With HSE06-D3(BJ) on r²SCAN+rVV10 geometries, we obtain for a bilayer of α-In2Se3-type In2S3 (fourfold side down) on α-In2Se3-type In2S3 (fourfold side up) in AcBbA AbBcA stacking (under a vertical pressure of 1 GPa, sites lettered from the bottom, anions in capitals) (remark: not checked against measurements; a layer's own planes slip at some shifts, so it may keep its form only by symmetry; sensitive to the layer spacing, which this method didn't relax) an energy (enthalpy) relative to AcBbA BcCaB stacking of 187.99 meV per unit cell.